Computed values

formula, space group, system, method, remark, formation energy [eV]
CuNpOP, "P4/nmm, tetragonal", "V_Np× defect, 32-atom cell, from the pure elements", MACE-MPA-0 (machine-learned potential), -, 4.72
CNNbTi, "P4mm, tetragonal", "V_Ti× defect (next to 5 C and 1 N), 32-atom cell, from the pure elements", PBEsol, -, 5.35
Ca2ClN, "P63/mmc, hexagonal", "Cl_N× defect, 32-atom cell, from the pure elements", HSE06, doubtful: it includes the strain energy of another functional's geometry, 2.02
Mn2FeGaC, P4/mmm, "neutral Fe vacancy, 30-atom cell, from the pure elements", MACE-MPA-0 (machine-learned potential), -, 1.00
NbMoCo4 intermetallic, "P-6m2, hexagonal", "V_Nb× defect, 36-atom cell, from the pure elements", PET-OMat-S (machine-learned potential), -, 3.15
Sr2Au6AgZn, C2/m, "neutral H interstitial, 30-atom cell, from the pure elements", PET-OMat-S (machine-learned potential), -, 0.43
ordered Ga0.75Al0.25Sb, "C2221, orthorhombic", "V_Ga× defect (site 2 of 2), 32-atom cell, from the pure elements", r2SCAN+D3(BJ)-ATM, doubtful, 2.77
PtNi4CuAl6 intermetallic, "P4mm, tetragonal", "V_Ni× defect (site 2 of 4), 24-atom cell, from the pure elements", r²SCAN, -, 1.49